## Hf8Si (I4/mmm)
v2-sregTM results
calculated E_gap: 0.00 eV

## ordered Sn0.5Ge2.5C (Cm), P replacing C (P_C) (next to 4 Ge), on 1 of 8 sublattice sites
r2SCAN results
lattice parameter a: 12.11 Å
lattice constant b: 3.801 Å
length of lattice vector c: 6.526 Å
doped-site bond distance d_avg, averaged over the 4 nearest neighbours: 2.412 Å
change in cell volume per atom: 3.360 %

## Ni2P3Ti4 (Amm2), Ta replacing Ti (Ta_Ti) (site 1 of 3), on 1 of 16 sublattice sites
r2SCAN results
lattice parameter a: 3.460 Å
lattice constant b: 10.78 Å
length of lattice vector c: 6.326 Å
doped-site bond distance d_avg, averaged over the 11 nearest neighbours: 2.706 Å
change in cell volume per atom: 0.249 %

## InLiO6Si2 (C2/c), (001)-oriented surface, 7.6 Å thick
r2SCAN results
calculated E_gap: 2.22 eV

## AuCu (R-3m), (10-10)-oriented surface, 12.2 Å thick
MACE-MPA-0 (machine-learned potential) results
γ_surf: 0.88 J/m²

## NaLiZnTe2 (P3m1), (11-20) surface, 8.8 Å film
r2SCAN results
calculated direct band gap: 2.366 eV

## MgNiSi (Pnma)
PET-OMat-S (machine-learned potential) results
formation energy: -0.43 eV atom⁻¹

## Co2In3 (P-3m1), Zn substituting for Co, 1 in 12
r2SCAN results
remark: doubtful: the cells may differ in a second way, such as a distortion that only some of them made, so their differences needn't come from the stated change
energy of substitution: -0.81 eV

## GeO4Pb (Pnc2)
BLYP+D3(BJ) results
remark: doubtful: it relaxed to a cell whose proportions differ from the given one's by over 8%
formation energy: -1.29 eV atom⁻¹

## Au9Sn (C2/m), (100)-oriented surface, 18.6 Å thick
PBEsol results
γ_surf: 1.11 J/m²

## FeScSi (I4/mmm), (100)-oriented surface, 7.7 Å thick
HISS results
calculated E_gap: 0.00 eV

## Cu2GaHf2 (P4/mbm), (100)-oriented surface, 13.0 Å thick
r2SCAN results
γ_surf: 2.05 J/m²

## Al2NiRh (Fm-3m)
r2SCAN results
average volume per atom: 12.6 A^3/atom

## Ag2BaTe2 (Pnma), (010)-oriented surface, 9.2 Å thick
HSE06 results
calculated E_gap: 1.87 eV

## CaPt2GaSn (P4/nmm), (100) surface, 8.5 Å film
r2SCAN results
electronic DOS in a window of about ±0.2 eV centered on the Fermi energy: 0.514 states/eV per atom

## ordered Ge0.5Si2Sn0.5C2 (Cm), Bi replacing Ge (Bi_Ge), on 1 of 5 sublattice sites
LDA results
electronic DOS in a window of about ±0.4 eV centered on the Fermi energy: 0.140 states/eV per atom

## C4Hf5N (C2/m)
PET-MAD-S 1.6 (machine-learned potential) results
bulk modulus K: 225 GPa

## BaNiO5Yb2 (Immm)
v2-sregTM results
remark: 4f moments left out
maximum local spin moment: 1.600 Bohr magnetons

## MgS (P4_2/mnm), (101)-oriented surface, 10.5 Å thick
TASK results
calculated E_gap: 5.52 eV

## MgScZr, slab cut parallel to the (100) plane, around 8 angstroms thick, outermost magnesium swapped out for lithium
r2SCAN results
electronic DOS in a window of about ±0.2 eV centered on the Fermi energy: 0.845 states/eV per atom

## ordered Mg0.25Zn0.75S (P3m1), Bi replacing S (Bi_S) (site 8 of 8), x_Bi = 4.17%
r2SCAN results
lattice parameter a: 3.874 Å
length of lattice vector c: 25.55 Å
doped-site bond distance d_avg, averaged over the 4 nearest neighbours: 2.628 Å
change in cell volume per atom: 2.151 %

## CrPd5Te (P4/mmm), I replacing Te (I_Te), on 1 of 4 sublattice sites
r2SCAN results
remark: not the ground state
lattice parameter a: 3.982 Å
length of lattice vector c: 7.497 Å
doped-site bond distance d_avg, averaged over the 8 nearest neighbours: 2.730 Å
change in cell volume per atom: 0.863 %

## GaLa2Rh3Si4 (P-4m2), neutral Si-site vacancy (V_Si) (site 3 of 3), 30-atom simulation cell, with respect to the elemental phases
TM results
remark: doubtful: it includes the strain energy of another functional's geometry
ΔEf: 2.69 eV

## Mo2Ta5 (C2/m)
PBEsol results
softest optical mode frequency at q = 0 (negative if unstable): 93.75 cm-1